Computed values

Within HSE12, CdClI in P2_1/m (+3.6% [001] uniaxial strain, lateral dimensions fixed) is found to have a theoretical smallest direct gap of 3.694 eV.
Within HSE06+D3(BJ), C5H10N2O5 in C2/c (under 1.5 GPa) is found to have a theoretical smallest direct gap of 6.353 eV.
In experiments on CuN3 (I41/a) at ambient pressure, the band gap is 4.17 eV. CuN3 in I4_1/amd (under 8 GPa) was studied in MS2, where its theoretical smallest direct gap equals 0.944 eV.
As measured, Al0.8Ga0.2Sb (alloy, F-43m) has a band gap of 1.49 eV (300 K, cast ingot, p-type 8.6e17 to 2.8e18 cm-3, optical). Al4GaSb5 in I-4 was studied in mBJ, where its theoretical smallest direct gap equals 1.817 eV.
Within DD-r2SCANH, O4SeTe in Ima2 (biaxially strained by -3% in the (100) plane) is found to have a theoretical smallest direct gap of 4.694 eV.
AlGa6N2P5 in Cm was studied in LDA, where its theoretical smallest direct gap equals 0.869 eV.
Within LDA, rock-salt MgS in Fm-3m is found to have a theoretical smallest direct gap of 3.535 eV.
Within r2SCANh, Al3GaInSb5 in Cm (biaxially strained by +0.8% in the (001) plane) is found to have a theoretical smallest direct gap of 1.421 eV.